Calculated properties

Formula  Space group  Case  Method  Result
Pd2CuNa6O6  Immm, No. 71  temperature: 800  PET-OMat  average linear CTE (300–800 K, MD with a universal MLIP) 21.6 ×10⁻⁶ K⁻¹; max-to-min spread Δα of the unit-cell axial expansivities between 300 and 800 K in MD simulations using a universal potential 16.6 ×10⁻⁶ K⁻¹
AgKTe2  P4/nmm, No. 129  temperature: 800  PET-MAD  average linear CTE (300–800 K, MD with a universal MLIP) 47.7 ×10⁻⁶ K⁻¹; max-to-min spread Δα of the unit-cell axial expansivities between 300 and 800 K in MD simulations using a universal potential 10.0 ×10⁻⁶ K⁻¹
β-tridymite-type BeF2  P63/mmc  temperature: 800  PET-MAD  average linear CTE (300–800 K, MD with a universal MLIP) 9.3 ×10⁻⁶ K⁻¹
ordered Ba0.5Sr0.5HfO3  I-42m, No. 121  temperature: 800  PET-MAD  average linear CTE (300–800 K, MD with a universal MLIP) 9.7 ×10⁻⁶ K⁻¹
LiGaSnF6  Pc  temperature: 800  PET-MAD  average linear CTE (300–800 K, MD with a universal MLIP) 35.5 ×10⁻⁶ K⁻¹; max-to-min spread Δα of the unit-cell axial expansivities between 300 and 800 K in MD simulations using a universal potential 11.5 ×10⁻⁶ K⁻¹
VFeB3  Cmcm  temperature: 800  PET-OMat  average linear CTE (300–800 K, MD with a universal MLIP) 10.0 ×10⁻⁶ K⁻¹; max-to-min spread Δα of the unit-cell axial expansivities between 300 and 800 K in MD simulations using a universal potential 1.0 ×10⁻⁶ K⁻¹
Mo2FeCsO8  P-3, No. 147  temperature: 800  PET-OMat  average linear CTE (300–800 K, MD with a universal MLIP) 23.3 ×10⁻⁶ K⁻¹; max-to-min spread Δα of the unit-cell axial expansivities between 300 and 800 K in MD simulations using a universal potential 57.2 ×10⁻⁶ K⁻¹